Computed values

crystal  symmetry  system  theory  remark  axial ⁹¹Zr hyperfine coupling b (A∥ = a + 2b) [MHz]
baddeleyite (zirconium dioxide)  -  Ru atom occupying a Zr lattice site, charge -3, spin 1/2, about C1 symmetry, nucleus: Zr with 7 O at 2.12 to 2.30 Å and 1 Ru at 2.68 Å, 2.68 Å from the atom with the most spin  DFT-HSE06  hardly checked against measurements for such a metal; this charge is never the stable one; the isotropic part lacks core polarization  1.20
HfZrO4  Pc  Ga on Hf's site next to a vacancy of O, polar orthorhombic phase, Hf and Zr in alternate (001) planes, charge -2, spin 1/2, on the O site with 2 Hf and 1 Zr at a mean 2.11 Å, about C1 symmetry, nucleus: Zr with 7 O at 2.04 to 2.25 Å, 3.52 Å from the atom with the most spin  DD-PBE0 on HSE06 geometries  hardly checked against measurements for such a metal; the orbital term is left out, and may be large; the isotropic part lacks core polarization  -0.82
zircon-type ZrSiO4  -  F atom occupying an O lattice site complexed with a H interstitial, charge +1, spin 1/2, about C1 symmetry, nucleus: Zr with 7 O at 2.12 to 2.49 Å and 1 F at 2.35 Å, with the most spin  PBEsol on HSE06 geometries  hardly checked against measurements for such a metal; this charge is never the stable one; the orbital term is left out, and may be large; the isotropic part lacks core polarization  20.0
monoclinic hafnia  P21/c, No. 14  Zr atom occupying a Hf lattice site complexed with a Cu interstitial, charge +2, spin 1/2, about C1 symmetry, nucleus: Zr with 7 O at 2.04 to 2.26 Å, part of the defect, 3.8 Å from the atom with the most spin  DFT-HSE06  hardly checked against measurements for such a metal; the isotropic part lacks core polarization  -0.73